compound & space group & case & theory & remark & result \\
\hline
interstitial Al atom in a-SiC:H with 42% H & - & q = +1, E$_{F}$ = E$_{g}$/2 above the VBM, average of the lowest-energy sites of all cells & DD-PBE0 on r²SCAN geometries & not checked against measurements; the glass is a bond-switching model & solution energy relative to a free Al atom -1.87 eV \\
gallium phosphide & - & Si interstitial, dopant-favourable growth limit, μ_Si − μ_Si(elemental) = 0 eV & r²SCAN with HSE06 band edges & a lower state may be missing; the guest may have taken a host atom's site; not checked against measurements & defect formation energy ΔH$_{D}$,q (q = 0, E$_{F}$ = E$_{V}$) 4.75 eV; defect formation energy ΔH$_{D}$,q (q = -1, E$_{F}$ = E$_{V}$) 6.30 eV; defect formation energy ΔH$_{D}$,q (q = -2, E$_{F}$ = E$_{V}$) 8.11 eV \\
wz-GaN:Sr,Ge with 8.33% Sr and 8.33% Ge as percentages of all cation sites & - & relaxed lattice parameters and positions (zero stress), one Ga$_{40}$Sr$_{4}$Ge$_{4}$N$_{48}$ SQS, no configurational averaging & r2SCAN & not checked against measurements & stiffened longitudinal acoustic velocity along c 7.42 km s⁻¹ \\
substrate-free ZrO$_{2}$ film with a thickness of 6 cation layers, cut parallel to the (100) plane of the polar Pca21 crystal & - & top and bottom surfaces each with 2 NH replacing oxygen per 26 Å² cell, polar direction c & r²SCAN+rVV10 & not checked against measurements & mean bond distance from surface N to its 4 nearest-neighbor cations 2.18 Å; Bader partial charge averaged over surface nitrogen atoms bridging 4 cations -1.67 e; average M–NH$_{2}$ bond length for surface NH$_{2}$ coordinated to 2 cations 2.34 Å; average q$_{Bader}$ of surface NH$_{2}$ bound to 2 cations -0.68 e; mean bond distance from surface O to its 2 nearest-neighbor cations 2.03 Å; Bader partial charge averaged over surface oxygen atoms bridging 2 cations -1.29 e \\
an N vacancy near the interface of SiO2 on GaN(1-100) & - & 0.5 Å into the GaN from interface 1, total charge +1, reaction: the N vacancy + H2 → 2 H on its cations & HISS + transition-state theory with a kT/h prefactor & one path at one site in one model; may include a change elsewhere in the stack; not checked against measurements & log10 of the ZPE-corrected reverse rate constant in s⁻¹ at 125 °C -9.3; log10 of the ZPE-corrected reverse rate constant in s⁻¹ at 400 °C 0.0 \\
Ga-As bond breaking by HF(aq) in GaAs modeled as a GaCl$_{2}$(H$_{2}$O)-AsH$_{2}$ cluster & - & microsolvated by 3 extra waters, 1 mol/L etchant, metal binds the entering ligand first & r²SCAN-D4/SMD//B3LYP-D4 & this method missed its lab check; the metal has fewer neighbors than in many solids, so may react far more easily than its film; the metal may hold too few waters; ωB97M-V's barriers on metals are below measured ones & Gibbs free energy of activation ΔG‡ at 25 °C for the greatest climb from the reactants or any previously reached minimum 39.0 kJ mol⁻¹; log10(k$_{Eyring}$/s⁻¹) per bond at 25 °C with 1 mol/L etchant 6.0 \\
Ti at the Σ5 (210)[001] symmetric tilt grain boundary in fcc Ir & - & substituting on the most compressed Ir site, one solute atom per 0.83 nm² & r2SCAN & this method missed its lab check & impurity segregation energy with respect to the substitutional position in bulk Ir (negative = attractive) 0.09 eV \\
(2×1)-reconstructed Si(100) surface with one Si–OH and one Si–H per dimer, all Si–OH on the same side of the row & - & F atom (bonded to Si of the surface; accepting an H bond from O; one of 2 alike) of reacted XeF2 (split into Xe (with no bond to the surface) and 2 × F (on Si)), 0.85 nm⁻² coverage & PBEsol ΔSCF on r²SCAN+rVV10 geometries & its lab check passed, but had no case like this; other products may be lower & binding energy E$_{b}$ of the fluorine 1s level with respect to the vacuum level of the surface without adsorbates (calibrated to one measured line) 689.96 eV \\
outward diffusion of H at the Ru(0001) surface & - & 1.7 H atoms/nm², from its most stable site up to 2.15 Å deep to that on the surface, no tunneling & BEEF-vdW + harmonic transition-state theory on rescaled rev-vdW-DF2 geometries and vibrations & almost no barrier, so only a formal rate & common logarithm of the first-order rate constant (s⁻¹) at 200 °C 12.8; common logarithm of the first-order rate constant (s⁻¹) at 300 °C 12.8; common logarithm of the first-order rate constant (s⁻¹) at 400 °C 12.9 \\
the gas-phase reaction Ge(NEtMe)4 → Ge(NHMe)(NEtMe)3 + C2H4 & - & - & ωB97M-V//PBE0-D3(BJ) & not checked against measurements & 298 K reaction enthalpy 84.6 kJ mol⁻¹; Gibbs free energy of reaction at 298 K and 1 bar 29 kJ mol⁻¹; Gibbs free energy of reaction at 500 K and 1 bar -10 kJ mol⁻¹; Gibbs free energy of reaction at 700 K and 1 bar -48 kJ mol⁻¹ \\
Co(0001) with a terrace Cl density of 7.1 per nm² & - & etch step *CoCl2 + *Cl → CoCl3(g) (the Co is an adatom, and takes Cl from the terrace), 0.84 nm^2 surface supercell & transition-state theory on r²SCAN+rVV10 & not checked against measurements; the products lie above the transition state & log10 of the first-order rate constant for the step from the initial state, in s⁻¹, at 25 °C 11.7; log10 of the first-order rate constant for the step from the initial state, in s⁻¹, at 250 °C 12.0; log10 of the first-order rate constant for the step from the initial state, in s⁻¹, at 600 °C 12.2 \\
Mo((CH3)3CN)(N(CH3)2)2 adsorbed on Si-terminated tetragonal MoSi2(112) & - & - & rev-vdW-DF2 & this method missed its lab check & ΔE$_{form}$ (ref. Mo(s), CH$_{4}$(g), NH$_{3}$(g), H$_{2}$(g)) 3.91 eV \\
layered hexagonal GaN co-doped with 33.3 cat% Mg and 16.7 cat% Ta, held flat & - & relaxed lattice parameters and positions (zero stress), one Ga$_{24}$Mg$_{16}$Ta$_{8}$N$_{48}$ SQS, no configurational averaging & PBEsol & not checked against measurements & energy relative to the wurtzite phase 98.1 meV per formula unit \\
Cl on O's site in amorphous In-Ga-Zn oxide (In:Ga:Zn = 1:3:6) & - & at an O site originally bonded to Ga at 1.82 Å, Zn at 1.87 Å, Zn at 1.94 Å & DD-PBE0 & a learned potential made the glass; not checked against measurements; one site in one model & energy of reaction of ½Cl$_{2}$ with the oxygen vacancy of charge 0 to give a filled site of charge +1 (Fermi level at the bottom of the conduction band, negative if energetically favourable) -0.47 eV; energy of reaction of ½Cl$_{2}$ with the oxygen vacancy of charge +2 to give a filled site of charge +1 (Fermi level at the bottom of the conduction band, negative if energetically favourable) -2.54 eV \\
Al-terminated θ-CuAl2(110) / 3 atomic planes of Ta-terminated rock-salt TaN(111) / Al-terminated θ-CuAl2(110) junction & - & films in order from the bottom, supercell of 3/7/3 surface cells, strained ≤ 2.1% to match, close-packed rows of each film at 17° then 17° to those of the film below & LAK + Landauer transport & the same calculation in r2SCAN missed its lab check on sharp joins of pure metals; an idealized interface; a layer is distorted or partly rebuilt; may not be converged & resistance-area product 2.24 fΩ m²; average electron reflection coefficient 66.3 %; area-normalized Landauer conductance 0.2963 ×10¹⁵ S/m² \\
clean Cu(111) & - & bis(cyclopentadienyl)dimethylhafnium adsorbed, simulation cell cross-section 0.88 nm² & transition-state theory on rev-vdW-DF2//r²SCAN+rVV10 & this method missed its lab check on desorption & Arrhenius activation energy E$_{a}$,des for desorption of the intact molecule, T = 250 °C 0.62 eV; 150 °C rate constant for desorption as the intact molecule, as log10(k/s⁻¹) 9.9; 250 °C rate constant for desorption as the intact molecule, as log10(k/s⁻¹) 11.3; 350 °C rate constant for desorption as the intact molecule, as log10(k/s⁻¹) 12.3; 450 °C rate constant for desorption as the intact molecule, as log10(k/s⁻¹) 12.9 \\
W(110) with a (2×1) array of threefold-coordinated O adatoms at a coverage of 0.5 ML & - & reaction SiMe3(NMe2) → SiMe3* + NMe2* (SiMe3(NMe2) = (dimethylamino)trimethylsilane), simulation cell cross-section 1.13 nm² & r²SCAN+rVV10 & - & Bader atomic charge of the W atom taking part in the reaction, at the transition state 0.67 e; Bader atomic charge of the O atom taking part in the reaction, at the transition state -1.35 e; Bader atomic charge of the Si atom taking part in the reaction, at the transition state 2.94 e; Bader atomic charge of the N atom taking part in the reaction, at the transition state -1.23 e \\
aqueous deprotonation with ligand loss [Zn(C$_{2}$H$_{3}$O$_{2}$)(H$_{2}$O)$_{5}$]⁺ → [Zn(C$_{2}$H$_{3}$O$_{2}$)(OH)(H$_{2}$O)$_{3}$] + H$_{2}$O + H⁺ & - & ligand, in any protonation state: acetate & ωB97M-V/SMD//B3LYP-D4 with no outer waters and a literature proton hydration energy & this method missed its lab check; the method's mean absolute error on like measurements is 4.1 log units & negative base-10 logarithm of the acid dissociation constant at 25 °C 8.1; standard-state reaction Gibbs free energy (25 °C) 46.1 kJ mol⁻¹ \\
solid-phase Mo(C$_{6}$H$_{6}$)$_{2}$ & - & molecular crystal, space group Pa-3, 4 formula units per primitive cell, hypothetical packing copied from the Cr analogue & rev-vdW-DF2 & this method missed its lab check on differences between like compounds; the crystal wasn't fully relaxed; this functional's sublimation energies depend on the pseudopotentials & sublimation energy excluding zero-point and thermal contributions 98.5 kJ mol⁻¹; enthalpy of sublimation at 298 K 93.7 kJ mol⁻¹; energy required to separate the crystal into isolated molecules frozen at their crystal geometry 99.6 kJ mol⁻¹; ΔE$_{relax}$ (isolated molecule, crystal geometry → optimized geometry) -1.1 kJ mol⁻¹ \\
amorphous HfO$_{2}$ surface bearing 6.7 OH groups per nm² & - & reaction HfCp2Cl2 → HfC10H10Cl* + Cl* (HfCp2Cl2 = dichlorobis(cyclopentadienyl)hafnium), simulation cell cross-section 1.19 nm² & ωB97M-V//r²SCAN+rVV10 & not checked against measurements; one patch of a glass that a learned potential made & ΔE$_{r}$ for forming the adsorbed products from the non-interacting reactants -1.46 eV \\
Heusler AgAuZn$_{2}$ & - & r2SCAN-optimized geometry & r²SCAN + Boltzmann transport with a constant relaxation time & this method missed its lab check on Hall coefficients for a constant mean free path & normal Hall coefficient at 295 K (low field, negative for n-type conduction) 0.477 ×10⁻¹⁰ m³/C \\
half-Heusler MgNiSb & F-43m & - & r²SCAN + SOC & not checked against measurements & ρλ at constant λ 10.7 ×10⁻¹⁶ Ω m² \\
gaseous Si(CH3)3(OC(CF3)(CHC(CF3)(O))) & - & - & PBE0-D3(BJ) & - & nearest-neighbor C-H distance 1.080 Å; max. C-H bond length 1.09 Å; nearest-neighbor Si-C distance 1.850 Å; max. Si-C bond length 1.86 Å; Si–O distance 1.71 Å; nearest-neighbor C-O distance 1.210 Å \\
F_O defect in a-Ga-Zn-O (Ga/Zn = 5/1) & - & site: O, original bond lengths: O–Ga 1.90 and 1.92 Å, O–Zn 2.01 and 2.12 Å & HSE06 (relaxed in HSE06) & a learned potential made the glass; not checked against measurements; one site in one model & energy of reaction of ½F$_{2}$ with the oxygen vacancy of charge 0 to give a filled site of charge +1 (Fermi level at the bottom of the conduction band, negative if energetically favourable) -3.73 eV; energy of reaction of ½F$_{2}$ with the oxygen vacancy of charge +2 to give a filled site of charge +1 (Fermi level at the bottom of the conduction band, negative if energetically favourable) -5.45 eV \\
NiAl(001)/BaTiO$_{3}$(001)/NiAl(001) capacitor (P4mm film, Ni-terminated electrodes) under short-circuit boundary conditions & - & 16 cation planes thick, ending in TiO2 below and BaO above, CsCl-type NiAl strained to fit the film, abrupt single-domain model, polarized toward the top interface, reached by spontaneous reversal from the opposite polarity & LDA on r²SCAN+rVV10 geometries & not checked against measurements; a band edge is near the Fermi level in r2SCAN+rVV10, so carriers may spill into the film & normal component of the electric field within the film (negative if directed against the polarisation) -0.4 MV/cm \\
gas-phase dissociation GaH2(OSiMe3) → GaH2 + OSiMe3 & - & - & r²SCAN-D4//ωB97X-D3(BJ) & not checked against measurements & 0 K bond dissociation energy 4.55 eV \\
non-polar orthorhombic (Pbcn) HfO2 with Ce on 6.25% of the cation sites & - & clamped to the polar phase's (001) plane at 0% biaxial strain, in its own lowest orientation, one quasi-random Hf30Ce2O64 cell & PBEsol & not checked against measurements & energy relative to the polar orthorhombic Pca2_1 film 77.2 meV per formula unit \\
SiH$_{4}$ adsorbate on a clean IrO$_{2}$(110) substrate & - & molecular adsorption, coverage 0.83 nm⁻² & r²SCAN+rVV10 & this method missed its lab check; the thin slab distorts; at best metastable, as a reacted form is lower in r2SCAN+rVV10 & adsorption energy (negative if bound) -1.64 eV \\
a-InZnO (In:Zn = 1:3) & - & O atom (neighbours Zn at 1.88 Å (which has 4 O), Zn at 2.07 Å (5 O), Zn at 2.14 Å (4 O), In at 2.22 Å (5 O)), non-defective cell, melt-quench realization 1, spectrum broadened by 1 eV, photon energies calibrated using the experimental ZnO peak & LAK with a full core hole on r²SCAN geometries & not checked against measurements; a learned potential made the glass & O K-edge absorption intensity at the top of peak 1 of 3 (as a cross section) 0.89 Mb; σ$_{peak}$ (O K-edge, 2nd of 3 peaks) 0.71 Mb; O K-edge XANES peak cross-section (peak 3 of 3) 0.65 Mb \\
gas-phase reaction CuCl(PMe3) → CuCl + PMe3 & - & - & ωB97M-V//PBE0-D3(BJ) & this method missed its lab check; unsure, as CCSD(T) disagrees & BDE at 298 K 208.4 kJ mol⁻¹; Gibbs free energy of reaction at 298 K and 1 bar 164 kJ mol⁻¹; Gibbs free energy of reaction at 500 K and 1 bar 132 kJ mol⁻¹; Gibbs free energy of reaction at 700 K and 1 bar 101 kJ mol⁻¹ \\
the gas-phase dissociative ionization e⁻ + Rh(O2CH) → Rh + O2CH⁺ (rearranged) + 2 e⁻ & - & - & B2GP-PLYP-D3(BJ)//ωB97X-D3(BJ) & not checked against measurements; a ground state's spin is unsure; an atom's spin-orbit lowering may be too small & 0 K thermochemical threshold energy 11.17 eV \\
the gas-phase reaction cyclo[C(CH2CH3)(SiH3)CHCHCHCH] → cyclo[C(CHCH3)CHCHCHCH] + SiH4 & - & - & CCSD(T)//PBE0-D3(BJ) & the same calculation in ωB97M-V missed its lab check on main-group barriers & activation enthalpy at 298 K (one step) 289.3 kJ mol⁻¹ \\